{"compound": "Cu7Be6", "space_group": "I4/mmm", "method": "isotropic Eliashberg theory in r2SCAN", "isotropic Eliashberg Tc (r2SCAN, SOC-corrected where applicable) [K]": 0.0}
{"compound": "Ti2PTe2", "space_group": "R-3m", "system": "spin-orbit: if heavy", "method": "Eliashberg theory (on r2SCAN's linear response, with PBEsol's spin-orbit correction)", "isotropic Eliashberg Tc (r2SCAN, SOC-corrected where applicable) [K]": 0.0, "anisotropic Eliashberg Tc (r2SCAN, with any spin-orbit correction) [K]": 0.0, "r2SCAN electron-phonon coupling constant λ including any spin-orbit correction": 0.32, "ω_log (r2SCAN, with any SOC correction) [meV]": 20.5, "linear specific heat coefficient γel (r2SCAN, incl. any SOC correction) [mJ/(mol K²)]": 5.83, "λ × mean-squared phonon energy from r2SCAN (SOC correction included, if any) [meV²]": 200}